- KGdOSe in R3m, (11-20) surface, 7.7 Å film: PBE average nearest-neighbour interatomic distance 2.454 angstrom, film thickness (nucleus to nucleus) 8.123 angstrom, separation of the closest pair of atoms 2.158 angstrom
- In2O3 in C2/m, (110) surface, 9.5 Å film: LAK ionisation energy 6.28 eV; vs experiment: In2O3 (Ia-3): ionisation energy 8.15 eV
- rhombohedral HfZr2Se6 in R-3, two-dimensional crystal, 2 layers thick: PBE+D3(BJ) ionisation energy 5.47 eV
- monoclinic MgGeO3(001) in C2/m, d_slab = 11.8 Å: rigid-ion Morse (force field) surface energy per unit area 1.13 J/m2